formula; space group; system; theory; remark; result
reaction Ru(C2H5)Cl(CO)3* + H* → RuCl(CO)3* + C2H6* on Al-terminated RuAl(100); -; -; rev-vdW-DF2; "this method missed its lab check; a much lower path may exist"; activation energy Ea (reference: reactants adsorbed separately) 1.64 eV
non-crystalline Ga-Zn oxide of metal composition Ga:Zn = 1:2; -; "Ga atom (bonded to 4 O; 3.68 Å from the defect) at an O vacancy (charge +2; the missing O was bonded to 4 Zn; nearest metals Zn at 2.1 Å, Zn at 2.4 Å, Zn at 2.5 Å, Zn at 2.9 Å and Ga at 3.0 Å)"; DFT (r2SCAN); "such values missed their lab check; a learned potential made the glass; includes a lasting rearrangement of the glass"; "⁷¹Ga C_Q 18.5 MHz; EFG tensor asymmetry 0.25"
HfZrO4; Pc; Y on Hf's site, net spin 1 μB at charge 0 and 0 μB at charge -1; hybrid DFT (HSE06); the same atoms are lower as another defect; "configuration coordinate displacement ΔQ for the 0/-1 transition 3.09 amu^½ Å; largest shift in atomic position between the relaxed 0 and -1 charge states 0.20 Å"
amorphous Al2O3 with 7.2 OH/nm²; -; full inhibitor layer of trichloro(propyl)silane (bound by Si(nPr)Cl3 + H* → SiC3H7Cl2* + HCl), 1.11 nm² supercell, coverage of 2.7 molecules/nm²; rev-vdW-DF2//r2SCAN+rVV10; "r2SCAN+rVV10 missed its lab check on layers' densities and losses; one patch of a glass that a learned potential made; the slab has a lower form"; "mean reaction energy per molecule -0.84 eV; reaction energy for re-adsorption of the most weakly bound molecule -0.77 eV"